Simulation summary

When SrCaGe(001) (Pnma) grown on zirconium disulfide (0001) (P-3m1) is calculated with r2SCAN+rVV10 with HSE06 band edges, the valence offset (film less substrate) is 1.21 eV and the conduction offset (film less substrate) is 0.392 eV.

When gallium phosphate (10-10) (P3_121) grown on ZnPtF6(01-12) (R-3) is calculated with r2SCAN+rVV10 with HSE06 band edges, the valence offset (film less substrate) is -0.761 eV and the conduction offset (film less substrate) is 1.68 eV.

We ran r2SCAN+rVV10 with HSE06 band edges on Cu2CdSiSe4(110) (Pmn2_1) grown on hafnium oxide (101) (P4_2/nmc) and found that its valence offset (film less substrate) is 2.96 eV and its conduction offset (film less substrate) is -1.77 eV.

When titanium trisulfide (10-1) (P2_1/m) grown on silicon(110) (Fd-3m), coincidence cell 4 is calculated with r2SCAN+rVV10 with HSE06 band edges, the valence offset (film less substrate) is 0.275 eV and the conduction offset (film less substrate) is 0.246 eV.

When Zn3Mo2O9(10-2) (P2_1/m) grown on titanium dioxide (110) (P4_2/mnm), coincidence cell 2 is calculated with r2SCAN+rVV10 with HSE06 band edges, the valence offset (film less substrate) is 0.424 eV and the conduction offset (film less substrate) is 1.45 eV.

We ran r2SCAN+rVV10 with HSE06 band edges on Fm-3m SrO(100) on I-42d AgInSe2(101) and found that its valence offset (film less substrate) is -0.775 eV and its conduction offset (film less substrate) is 3.12 eV.

We ran r2SCAN+rVV10 with HSE06 band edges on strontium cyanamide (01-12) (R-3m) grown on germanium dioxide (110) (P4_2/mnm), coincidence cell 2 and found that its valence offset (film less substrate) is 1.71 eV and its conduction offset (film less substrate) is 2.37 eV.

When lead telluride (110) (Fm-3m) grown on gallium arsenide (110) (F-43m) is calculated with r2SCAN+rVV10 with HSE06 band edges, the valence offset (film less substrate) is -0.213 eV and the conduction offset (film less substrate) is -1.13 eV.